Simulation summary

According to MACE-MPA-0 (machine-learned potential), YBiSe in P4/nmm has a Voigt–Reuss–Hill shear modulus of 28.04 GPa, a VRH Young's modulus of 73.43 GPa, an elastic stiffness coefficient c11 of 116.2 GPa, an elastic stiffness coefficient c12 of 68.64 GPa, an elastic stiffness coefficient c13 of 27.29 GPa and an elastic stiffness coefficient c33 of 108.2 GPa.
At the rVV10 level, a Br_Cl center (2-fold site) in iodine monochloride (ICl) in Cm (1 in 16) (remark: doubtful: it relaxed to a cell whose proportions differ from the given one's by over 8%) shows a substitutional energy of 0.05 eV.
At the HISS level, LaCo2 in P6/mmm shows a calculated energy gap of 0.00 eV.
At the r²SCAN level, V13Pd3 in Amm2 shows a D(E) averaged from about 0.4 eV below to about 0.4 eV above EF of 0.988 states/eV per atom.
According to r²SCAN, a Pt_Pd center (site 1 of 3) in Sr2Pd4InAs3 in C222 (1 in 12) has a substitutional energy of 0.09 eV.
At the HISS level, a neutral V_Zn center in LaAg3Zn2 in P6/mmm (36-atom cell) shows a D(E) averaged from about 0.4 eV below to about 0.4 eV above EF of 0.479 states/eV per atom.
At the SG4 level, a Pb_Sb center (site 2 of 3) in La2Pd3AuSb4 in C222 (1 in 12) shows a substitutional energy of 0.64 eV.
At the mBEEF level, a Sn_Ga center in CaGaAlS4 in C2/c (1 in 6) (remark: doubtful: it includes the strain energy of another functional's geometry) shows a substitutional energy of 1.69 eV.
At the MACE-MPA-0 (machine-learned potential) level, an In_Hf center in tetragonal strontium hafnate in I4/mcm (1 in 6) shows a substitutional energy of 7.33 eV.
At the r²SCAN+D3(BJ) level, 1T-TiSe2 in P-3m1 shows a unit-cell parameter a of 3.533 Å, a c-axis length of 6.040 Å, a ρ of 5.234 g/cm3, a mean nearest-neighbour distance of 2.546 Å and an average distance from Ti to its 6 nearest neighbors of 2.546 Å. When it is measured, a = 3.533 Å and the density is 5.26 g/cm³ (hexagonal).
According to r²SCAN, TiCu3O4 in Cm has a D(E) averaged from about 0.4 eV below to about 0.4 eV above EF of 0.484 states/eV per atom.
At the optB86b-vdW level, a C_O center (site 3 of 4) in orthorhombic CaGe2O5 (1 in 20) (remark: doubtful: it includes the strain energy of another functional's geometry) shows a substitutional energy of 7.03 eV.